DFT results

Pca2₁ ZrO2 with Sc on 6.25% and Mo on 3.12% of the cation sites, fully relaxed, one Zr29Sc2MoO64 special quasirandom structure (SQS), single-domain, x_1 along the long axis and x_3 along P, with P referenced to fluorite | HSE06 (remark: not checked against measurements) | elastic constant C11: 285 GPa | elastic constant C22: 376 GPa | elastic constant C33: 377 GPa | elastic constant C23: 118 GPa | elastic constant C13: 75 GPa | elastic constant C12: 104 GPa
polar orthorhombic (Pca21) ZrO2 with Ge on 3.12% of the cation sites and uncompensated vacancies on 3.12% of the O sites, stress-free, one quasi-random Zr31GeO62 cell, single domain, axis 1 the long one and 3 along the polarization as counted from fluorite | r2SCAN (remark: not checked against measurements) | elastic constant C11: 326 GPa | elastic constant C22: 350 GPa | elastic constant C33: 344 GPa | elastic constant C23: 117 GPa | elastic constant C13: 97 GPa | elastic constant C12: 126 GPa
polar orthorhombic (Pca21) ZrO2 with Al on 6.25% of the cation sites and compensating vacancies on 1.56% of the O sites, (111) film, +1% biaxial strain, Zr30Al2O63 SQS cell, single domain, axis 1 = long axis, axis 3 ∥ P (fluorite reference) | PBEsol (remark: not checked against measurements) | elastic constant C11: 284 GPa | elastic constant C22: 352 GPa | elastic constant C33: 368 GPa | elastic constant C23: 123 GPa | elastic constant C13: 89 GPa | elastic constant C12: 109 GPa
wurtzite AlN with Zn on 16.7% of the cation sites and Si on 16.7% of the cation sites, (0001) film at -3% biaxial strain, one quasi-random Al32Zn8Si8N48 cell, single domain | LDA (remark: not checked against measurements) | elastic constant C11: 432 GPa | elastic constant C12: 185 GPa | elastic constant C13: 122 GPa | elastic constant C33: 465 GPa | elastic constant C44: 94 GPa
polar orthorhombic (Pca21) HfO2 with Ti on 12.5% of the cation sites, (111) film at -2% biaxial strain, one quasi-random Hf28Ti4O64 cell, single domain, axis 1 the long one and 3 along the polarization as counted from fluorite | r2SCAN (remark: not checked against measurements) | elastic constant C11: 409 GPa | elastic constant C22: 423 GPa | elastic constant C33: 408 GPa | elastic constant C23: 137 GPa | elastic constant C13: 118 GPa | elastic constant C12: 161 GPa
Y-doped wurtzite GaN with Y on 8.33% of cation sites, (0001) thin film under -1% biaxial strain, one quasirandom Ga44Y4N48 supercell, monodomain state | r2SCAN (remark: not checked against measurements) | elastic constant C11: 332 GPa | elastic constant C12: 144 GPa | elastic constant C13: 111 GPa | elastic constant C33: 347 GPa | elastic constant C44: 84 GPa
Hf-doped wurtzite Zn0.67Mg0.33O with Hf on 2.08% of cation sites and charge-compensating vacancies on 2.08% of cation sites, fully relaxed, single Zn30Mg16HfO48 SQS, single domain | PBEsol (remark: not checked against measurements) | elastic constant C11: 187 GPa | elastic constant C12: 112 GPa | elastic constant C13: 98 GPa | elastic constant C33: 140 GPa | elastic constant C44: 41 GPa
wurtzite ZnO with Na on 8.33% of the cation sites and Y on 8.33% of the cation sites, stress-free, one quasi-random Zn40Na4Y4O48 cell, single domain | r2SCAN+rVV10 (remark: not checked against measurements) | elastic constant C11: 173 GPa | elastic constant C12: 113 GPa | elastic constant C13: 103 GPa | elastic constant C33: 158 GPa | elastic constant C44: 32 GPa
wurtzite Al0.67Sc0.33N alloyed with Mg and Si at 4.17% and 4.17% of the cation sites, respectively, fully relaxed, single Al28Sc16Si2Mg2N48 SQS, single domain | LDA (remark: not checked against measurements) | elastic constant C11: 303 GPa | elastic constant C12: 154 GPa | elastic constant C13: 140 GPa | elastic constant C33: 182 GPa | elastic constant C44: 98 GPa
ZrO2 (polar orthorhombic, Pca2_1) co-doped with Y on 12.5% and Ge on 6.25% of cation sites, with charge-compensating vacancies on 3.12% of the O sublattice, fully relaxed, one Zr26Y4Ge2O62 special quasirandom structure (SQS), single-domain, x_1 along the long axis and x_3 along P, with P referenced to fluorite | HSE06 (remark: not checked against measurements; the polar phase is strongly distorted) | elastic constant C11: 292 GPa | elastic constant C22: 367 GPa | elastic constant C33: 360 GPa | elastic constant C23: 117 GPa | elastic constant C13: 89 GPa | elastic constant C12: 112 GPa
Ce-substituted Pca2₁ HfO2, 12.5% of cation sites, fully relaxed, one Hf28Ce4O64 special quasirandom structure (SQS), single-domain, x_1 along the long axis and x_3 along P, with P referenced to fluorite | HSE06 (remark: not checked against measurements) | elastic constant C11: 346 GPa | elastic constant C22: 407 GPa | elastic constant C33: 401 GPa | elastic constant C23: 138 GPa | elastic constant C13: 107 GPa | elastic constant C12: 139 GPa
AlN (wurtzite, overall cation-site occupancy: Mg 25%, Zr 25%, dopants in full columns along c), relaxed lattice, Al24Mg12Zr12N48 simulation cell, single ferroelectric domain | r2SCAN (remark: not checked against measurements) | elastic constant C11: 283 GPa | elastic constant C12: 142 GPa | elastic constant C13: 115 GPa | elastic constant C33: 207 GPa | elastic constant C44: 100 GPa
polar orthorhombic (Pca21) Hf0.5Zr0.5O2 with Be on 3.12% of the cation sites and compensating vacancies on 1.56% of the O sites, (111) film at 0% biaxial strain, one quasi-random Zr16Hf15BeO63 cell, single domain, axis 1 the long one and 3 along the polarization as counted from fluorite | LDA (remark: not checked against measurements) | elastic constant C11: 383 GPa | elastic constant C22: 386 GPa | elastic constant C33: 370 GPa | elastic constant C23: 127 GPa | elastic constant C13: 121 GPa | elastic constant C12: 153 GPa
polar orthorhombic (Pca21) HfO2 with Sr on 3.12% of the cation sites and compensating vacancies on 1.56% of the O sites, (001) film, +3% biaxial strain, Hf31SrO63 SQS cell, single domain, axis 1 = long axis, axis 3 ∥ P (fluorite reference) | r2SCAN+rVV10 (remark: not checked against measurements) | elastic constant C11: 100 GPa | elastic constant C22: 327 GPa | elastic constant C33: 320 GPa | elastic constant C23: 84 GPa | elastic constant C13: 14 GPa | elastic constant C12: 2 GPa
HfO2:(Al,F) in the polar Pca2₁ phase, 6.25% cation-site Al and 3.12% anion-site F, fully relaxed, one Hf30Al2O62F2 special quasirandom structure (SQS), single-domain, x_1 along the long axis and x_3 along P, with P referenced to fluorite | LDA (remark: not checked against measurements) | elastic constant C11: 383 GPa | elastic constant C22: 404 GPa | elastic constant C33: 400 GPa | elastic constant C23: 140 GPa | elastic constant C13: 116 GPa | elastic constant C12: 153 GPa
wurtzite AlN with Sc on 8.33% of the cation sites, (0001) film at +1% biaxial strain, one quasi-random Al44Sc4N48 cell, single domain | PBEsol (remark: not checked against measurements) | elastic constant C11: 338 GPa | elastic constant C12: 128 GPa | elastic constant C13: 115 GPa | elastic constant C33: 275 GPa | elastic constant C44: 111 GPa